Compound & Space group & Case & Theory & N(E) within ~0.4 eV of EF [states/eV per atom] \\
\hline
tetragonal Pt₄Ag₅ & I4/mmm, No. 139 & Cu substituting for Pt (Cu_Pt), 1 of 12 replaced & DFT-PBEsol & 0.604 \\